* monoclinic GaZn<sub>11</sub>Zr (C2/m): DFT-r2SCAN average atomic basin volume of zirconium from Bader analysis 16.8 Å³, average atomic basin volume of zinc from Bader analysis 14.5 Å³, average atomic basin volume of gallium from Bader analysis 15.8 Å³